With WC, we obtain for tetragonal K<sub>2</sub>TeF<sub>2</sub>Cl<sub>4</sub> in I4/mmm a hole effective mass (harmonic mean over directions) of 1.802 m_0. With HLE16, we obtain for ZnNi2Br6 in P-31m (remark: doubtful) a hole effective mass (harmonic mean over directions) of 1.418 m_0. Calculations on tetragonal AlAgSiTe<sub>4</sub> in I-4 (ε_[001] = +2.4%, uniaxial) with DFT (PBEsol) yield a hole effective mass (harmonic mean over directions) of 0.245 m_0, a strain energy per atom of 1.676 meV per atom and a uniaxial stress (tension positive) of 0.788 GPa. With r2SCAN meta-GGA, we obtain for Hg3Pb2S2Te3 in Cm a hole effective mass (harmonic mean over directions) of 0.473 m_0. Calculations on 3R-InCuO<sub>2</sub> (strained +3.38% in shear between [0001] and [11-20]) with vdW-DF-cx (remark: doubtful) yield a hole effective mass (harmonic mean over directions) of 3.158 m_0. Calculations on tetragonal TiHfO<sub>4</sub> in P-42<sub>1</sub>m with DFT (PBEsol) yield a hole effective mass (harmonic mean over directions) of 2.329 m_0. With DFT (PBEsol), we obtain for triclinic Tl<sub>2</sub>GeSe<sub>3</sub> in P-1 a hole effective mass (harmonic mean over directions) of 0.551 m_0. With vdW-DF, we obtain for monoclinic Ag<sub>3</sub>K<sub>2</sub>CsC<sub>6</sub> in C2/m a hole effective mass (harmonic mean over directions) of 1.136 m_0. With r2SCAN meta-GGA, we obtain for SbGaO2Se in P4mm (remark: doubtful) a hole effective mass (harmonic mean over directions) of 0.707 m_0. With r²SCAN+D3(BJ), we obtain for C16H22S8 in P-1 (remark: doubtful) a hole effective mass (harmonic mean over directions) of 3.825 m_0. With rVV10, we obtain for triclinic C<sub>18</sub>H<sub>15</sub>IF<sub>3</sub>NO in P1 (remark: doubtful: the cell isn't fully relaxed) a hole effective mass (harmonic mean over directions) of 2.873 m_0, a Hill shear modulus of 4.60 GPa, a Young's modulus E in the Hill approximation of 12.42 GPa and a Poisson's ratio (Hill) of 0.351. Calculations on trigonal SiGe in P3m1 with DFT-LDA yield a hole effective mass (harmonic mean over directions) of 0.184 m_0. Calculations on wurtzite MgTe in P6<sub>3</sub>mc (ε_[11-20] = -3%, uniaxial) with r2SCAN meta-GGA yield a hole effective mass (harmonic mean over directions) of 0.555 m_0, a strain energy per atom of 3.766 meV per atom and a uniaxial stress (tension positive) of -1.208 GPa. With r2SCAN meta-GGA, we obtain for monoclinic Mo<sub>4</sub>Te<sub>7</sub>Se in Cm (-3.6% (100) biaxial strain) (remark: doubtful) a hole effective mass (harmonic mean over directions) of 0.876 m_0. With rev-vdW-DF2, we obtain for stibnite-type Bi<sub>2</sub>S<sub>3</sub> a hole effective mass (harmonic mean over directions) of 1.649 m_0. With optPBE-vdW, we obtain for monoclinic In<sub>2</sub>La<sub>2</sub>SeS<sub>5</sub> in Cm a hole effective mass (harmonic mean over directions) of 1.002 m_0. Calculations on rhombohedral Zn<sub>3</sub>BeTe<sub>3</sub>S in R3m with TPSS yield a hole effective mass (harmonic mean over directions) of 0.313 m_0. Calculations on rhombohedral Ac<sub>2</sub>SH<sub>4</sub> in R-3m with TM yield a hole effective mass (harmonic mean over directions) of 0.435 m_0. With optB88-vdW, we obtain for AgAuZnSiS4 in I-4 (-1% biaxial strain in the (001) plane) a hole effective mass (harmonic mean over directions) of 0.949 m_0. With HSE06 hybrid DFT, we obtain for hexagonal CaBaNH in P6<sub>3</sub>mc (ε_[0001] = +2.4%, uniaxial) (remark: doubtful: two programs disagree under PBEsol) a hole effective mass (harmonic mean over directions) of 1.720 m_0. With DFT-LDA, we obtain for monoclinic C<sub>10</sub>H<sub>4</sub>Br<sub>2</sub>N<sub>4</sub>S<sub>4</sub> in P2<sub>1</sub>/c (at a pressure of 2 GPa) a hole effective mass (harmonic mean over directions) of 1.029 m_0. Calculations on Si2H2Cl4 in P21/c (on the lattice of Ge2H2Cl4) with rVV10 (remark: doubtful) yield a hole effective mass (harmonic mean over directions) of 3.748 m_0. With r2SCAN meta-GGA, we obtain for monoclinic C<sub>26</sub>H<sub>8</sub>F<sub>4</sub>N<sub>4</sub>S<sub>2</sub> in P2<sub>1</sub>/c (at a pressure of 1 GPa) (remark: doubtful: the result may have an error that comes from the set-up or the analysis) a hole effective mass (harmonic mean over directions) of 3.771 m_0. Calculations on monoclinic TaBiBa<sub>2</sub>O<sub>6</sub> in C2/m (-3% (010) biaxial strain) with r2SCAN meta-GGA yield a hole effective mass (harmonic mean over directions) of 0.392 m_0 and a direction-averaged in-plane stress σ<sub>ip</sub> (positive for tension) of -8.522 GPa. With DFT (PBEsol), we obtain for monoclinic Nb<sub>2</sub>TaAsO<sub>10</sub> in Cm (at a pressure of 8 GPa) a hole effective mass (harmonic mean over directions) of 1.743 m_0. Calculations on CS2 in Cmce (at 0.5 GPa) with DFT-LDA (remark: doubtful: it relaxed to a cell whose proportions differ from the given one's by over 8%) yield a hole effective mass (harmonic mean over directions) of 0.879 m_0. Calculations on tetragonal SnCu<sub>2</sub>MgSe<sub>4</sub> in I-4 with r2SCAN meta-GGA (remark: doubtful: the gap is so narrow that the bands may be inverted) yield a hole effective mass (harmonic mean over directions) of 0.222 m_0. With r2SCAN meta-GGA, we obtain for chalcopyrite AlCuTe<sub>2</sub> (+1.5% (001) biaxial strain) a hole effective mass (harmonic mean over directions) of 0.310 m_0, a strain energy per atom of 2.617 meV per atom and a direction-averaged in-plane stress σ<sub>ip</sub> (positive for tension) of 1.150 GPa. Calculations on spinel ZnGa2O4 in Fd-3m (-0.8% uniaxial strain along [001]) with DFT (PBEsol) (remark: doubtful) yield a hole effective mass (harmonic mean over directions) of 1.623 m_0. With rev-vdW-DF2, we obtain for rhombohedral Lu<sub>2</sub>CCl<sub>2</sub> in R-3m (at a pressure of 3 GPa) (remark: doubtful) a hole effective mass (harmonic mean over directions) of 0.857 m_0. Calculations on monoclinic Ti<sub>2</sub>AgLi<sub>3</sub>Cs<sub>4</sub>Te<sub>8</sub> in C2 (+2% (001) biaxial strain) with r2SCAN meta-GGA yield a hole effective mass (harmonic mean over directions) of 0.848 m_0, a strain energy per atom of 2.495 meV per atom and a direction-averaged in-plane stress σ<sub>ip</sub> (positive for tension) of 0.553 GPa. Calculations on PbAl2ZrO6 in P4/mmm with mBJ yield a hole effective mass (harmonic mean over directions) of 0.501 m_0.